When N1 Ti1 (space group Fm$\bar{3}$m) (in shear on (111) along [-1-12], other stresses relaxed) is calculated with PBEsol (remark: not checked against measurements; in r2SCAN an instability sets in before the peak), the engineering shear strain at the peak stress is 24.5 %.
When La1 Pd1 (space group Cmcm) (r2SCAN structure, axes a < c < b) is calculated with PBEsol, the ballistic conductance per area (across the (111) plane) is 0.645 ×10¹⁵ S/m².
When the gas-phase dissociation (CF3)2C=CH2 → CF3CCH2 + CF3 (parent molecule: hexafluoroisobutene) is calculated with B2GP-PLYP-D3(BJ)//ωB97X-D3(BJ) (remark: not checked against measurements), the bond dissociation energy at 0 K is 4.46 eV.
We ran r2SCAN + SOC on Sn1 Sr1 (space group Cmcm) (r2SCAN structure, axes c < a < b) and found that its ballistic conductance per area (across the (001) plane) is 0.229 ×10¹⁵ S/m², its ballistic conductance per area (across the (100) plane) is 0.174 ×10¹⁵ S/m², its ballistic conductance per area (across the (010) plane) is 0.115 ×10¹⁵ S/m², its ballistic conductance per area (across the (110) plane) is 0.175 ×10¹⁵ S/m², its ballistic conductance per area (across the (101) plane) is 0.213 ×10¹⁵ S/m² and its ballistic conductance per area (across the (011) plane) is 0.218 ×10¹⁵ S/m².
When gaseous SnF3(NMe3) (name: trifluoro(trimethylamine)tin) is calculated with ωB97M-V//ωB97X-D3(BJ) (remark: not checked against measurements), the adiabatic ionization energy is 7.21 eV.
We ran B2GP-PLYP-D3(BJ)//ωB97X-D3(BJ) on the gas-phase ion-pair dissociation e⁻ + InH(NH$_{2}$) → In(NH$_{2}$)⁺ + H⁻ + e⁻ (remark: not checked against measurements) and found that its thermochemical threshold energy at 0 K is 8.27 eV.
We ran optB88-vdW//r2SCAN+rVV10 on the reaction N-H* + MoCl5 → N-MoCl4* + HCl at a full inhibitor layer of acetic acid (bound by AcOH + NH2* → C2H3O2* + NH3; 4.3 per nm²), less one molecule per cell, on amorphous Si$_{3}$N$_{4}$ with surface densities of 4.3 NH$_{2}$ and 4.3 NH per nm² (1.16 nm² cell) (remark: not checked against measurements; its edge-sharing tetrahedra may be unusually reactive; one patch of a glass that a learned potential made; the by-product is still bonded; the slab has a lower form) and found that its reaction energy (from the separated reactants to an intermediate that still holds the by-product) is -1.29 eV.
We ran PW6B95-D3(BJ)//ωB97X-D3(BJ) on the gas-phase oxidative addition Rh(C2H4)2(acac) + H2O → RhH(C2H4)2(acac)(OH) (acac: acetylacetonate) (remark: the same calculation in ωB97M-V missed its lab check on activation energies) and found that its activation enthalpy at 298 K (from separated reactants, singlet path) is 164.8 kJ/mol.
We ran harmonic transition-state theory on optB88-vdW//rev-vdW-DF2 on the reaction cymene* → cyclo[C(CH(CH3)2)CHCHC(CH2)CHCH]* + H* on Ru(0001) (cymene: p-cymene) (remark: the same calculation in rev-vdW-DF2 missed its lab check on barriers) and found that its log10 of the forward rate constant in s⁻¹ (200 °C) is 11.1, its log10 of the forward rate constant in s⁻¹ (300 °C) is 11.5, its log10 of the forward rate constant in s⁻¹ (400 °C) is 11.8, its log10 of the backward rate constant in s⁻¹ (300 °C, per site at unit coverages) is 6.3 and its log10 of the reaction probability per collision from the gas (300 °C) is 0.0.
When an α-PbO$_{2}$-type (TiO$_{2}$)_8 cell with 2 Ti → Hf (one quasi-random cell, stress-free) is calculated with LDA (remark: the same calculation in r2SCAN+rVV10 missed its lab check; these methods wrongly put other TiO2 phases below rutile; the α-PbO2-type cell's phonons weren't tested), the energy relative to the rutile phase is -56.3 meV per formula unit.
We ran r2SCAN+rVV10 on (benzene)(1,3-cyclohexadiene)ruthenium adsorbed on a full inhibitor layer of bis(dimethylamino)dimethylsilane (bound by SiMe2(NMe2)2 + H* → SiC4H12N* + C2H7N; 2.1 per nm²) on amorphous SiO$_{2}$ surface with an OH density of 4.1 nm⁻² (1.45 nm² cell) (remark: not checked against measurements; one patch of a glass that a learned potential made; the slab has a lower form) and found that its molecular adsorption energy (negative if bound) is -0.77 eV.
When the isolated neutral Cl–Kr diatomic system (lowest electronic state found, relative to the separate atoms) is calculated with scalar-relativistic MP2 (remark: not checked against measurements), the interaction energy (1.5 Å apart) is 18.68 eV, the interaction energy (1.6 Å apart) is 13.10 eV, the interaction energy (1.8 Å apart) is 6.425 eV, the interaction energy (2 Å apart) is 3.053 eV, the interaction energy (2.2 Å apart) is 1.405 eV and the interaction energy (2.4 Å apart) is 0.634 eV.
We ran r2SCAN+rVV10 on the reaction Si-F + HCl → Si-Cl + HF of one molecule with one Si-F bond in Si$_{36}$F$_{8}$O$_{68}$ model of FSG (SiOF) containing 7 atom % F (at one 1.57 Å bond picked as typical, with the attacked Si bonded to 1 F and 3 O, and the leaving F to 1 Si) (remark: this method missed its lab check on reaction energies; the glass is a bond-switching model) and found that its reaction energy (from the free gas and the empty glass, with the by-product removed to the gas, negative if favourable) is 0.64 eV.
When the gas-phase reaction InMe2(dmp) + NH3 → InMe(NH2)(dmp) + CH4 (dmp: 3-dimethylaminopropyl) is calculated with transition-state theory on ωB97M-V//PBE0-D3(BJ) (remark: not checked against measurements; the barrier from the reactants' complex may be much higher), the log10 of the rate per molecule in s⁻¹ under 100 Pa of the co-reactant (200 °C) is -8.8, the log10 of the rate per molecule in s⁻¹ under 100 Pa of the co-reactant (300 °C) is -6.9 and the log10 of the rate per molecule in s⁻¹ under 100 Pa of the co-reactant (400 °C) is -5.5.
We ran scalar-relativistic CCSD(T) on the isolated neutral Co–Se diatomic system (lowest electronic state found, head-on collision, by centre-of-mass energy) (remark: not checked against measurements; less sure, as one determinant describes the pair poorly) and found that its distance of closest approach (at 1 eV) is 1.656 Å and its distance of closest approach (at 100 eV) is 0.999 Å.
We ran PBEsol on HSE06 geometries on a missing N atom in h-BN (at the measured lattice, charge 0, spin 1/2, about Cs symmetry, nucleus: N with 3 B at 1.44 to 1.45 Å, 4.38 Å from the atom with the most spin, mean of 2 alike) and found that its isotropic ¹⁴N hyperfine coupling a is 1.55 MHz, its axial ¹⁴N hyperfine coupling b (A∥ = a + 2b) is 0.43 MHz, its quadrupole coupling eQVzz/h of ¹⁴N is 0.15 MHz and its net spin on the atom (in its Voronoi cell) is 0.009 electrons.
We ran r2SCAN+rVV10 on Cr substituting for As in monoclinic As$_{2}$Te$_{3}$ (on the 4i site with 6 Te neighbours at a mean 2.87 Å) and found that its distance from the Cr atom to its nearest neighbour, Te (charge 0) is 2.70 Å and its displacement of the Cr atom from the lattice site (charge 0) is 0.12 Å.
We ran PBE0-D3(BJ)//ωB97X-D3(BJ) on gaseous SiF(NMe2) (name: (dimethylamido)fluorosilicon) (remark: not checked against measurements) and found that its vertical ionization energy is 9.19 eV and its adiabatic ionization energy is 8.75 eV.
When a metal-ferroelectric-metal stack of (001)-oriented P4mm PbTiO$_{3}$ and Pt(001) electrodes at zero bias (17 cation planes thick, ending in PbO, fcc Pt strained to fit the film, abrupt single-domain model, with Ca in place of all the outermost cations at its top interface, polarized toward the top interface) is calculated with PBEsol on r2SCAN+rVV10 geometries (remark: the same calculation in HSE06 missed its lab check; carriers spilled into the film in r2SCAN+rVV10, so barriers and fields reflect a pinned band edge, not the interface), the electron barrier (interface that the polarization points away from) is 0.88 eV, the electron barrier (interface that the polarization points toward) is -0.36 eV, the hole barrier (interface that the polarization points away from) is 0.73 eV and the hole barrier (interface that the polarization points toward) is 1.96 eV.
When the saddle-point configuration for an inward N hop at the Ir(111) surface (the most weakly bound atom of an adsorbed layer of 5.2 N atoms/nm² (3 per cell), with the others left on the surface, between its most stable site up to 2.15 Å deep and that 2.15 to 4.3 Å deep) is calculated with rev-vdW-DF2, the largest displacement of a host atom (in the cell, from all its N atoms together) is 0.32 Å and the strain energy of the host lattice (in the cell, from all its N atoms together) is 2.76 eV.
We ran transition-state theory on ωB97M(2)//PBE0-D3(BJ) on the gas-phase reaction Al(OEt)3 + NH3 → Al(NH2)(OEt)2 + EtOH (remark: not checked against measurements; the saddle lies below the separated products; the reactants first form a complex; the barrier from the reactants' complex may be much higher) and found that its log10 of the rate per molecule in s⁻¹ under 100 Pa of the co-reactant (200 °C) is 3.9, its log10 of the rate per molecule in s⁻¹ under 100 Pa of the co-reactant (300 °C) is 4.6 and its log10 of the rate per molecule in s⁻¹ under 100 Pa of the co-reactant (400 °C) is 4.2.
When the gas-phase reaction Li(OMe) → Li + OMe is calculated with a collision-limit estimate on PBE0-D3(BJ) (remark: not checked against measurements), the log10 of an upper bound on the high-pressure rate constant in s⁻¹ (200 °C) is -21.6, the log10 of an upper bound on the high-pressure rate constant in s⁻¹ (300 °C) is -15.0 and the log10 of an upper bound on the high-pressure rate constant in s⁻¹ (400 °C) is -10.3.
When a Zn atom (bonded to 3 O; to 4 O without the defect; 1.76 Å from the defect) at an O vacancy (charge 0; the missing O was bonded to 1 In and 3 Zn; nearest metals In at 1.6 Å, Zn at 1.8 Å, Zn at 2.3 Å, Zn at 2.4 Å and Ga at 3.6 Å) in non-crystalline In–Ga–Zn oxide with [In]:[Ga]:[Zn] = 1:1:2 is calculated with r2SCAN (remark: such values missed their lab check; a learned potential made the glass), the quadrupole coupling C_Q of ⁶⁷Zn is 31.8 MHz and the field-gradient asymmetry η is 0.38.
When CsCl-type RuAl(110) under a thin melt-quenched SiO2 layer deposited with about 4 extra O atoms per nm² (layer of 43 atoms per nm², mean of 2 samples, 101 Å² surface cell) is calculated with r2SCAN (remark: a learned potential made the layer), the mean Al-O bond length between added atoms and the substrate is 1.89 Å and the mean Ru-O bond length between added atoms and the substrate is 2.30 Å.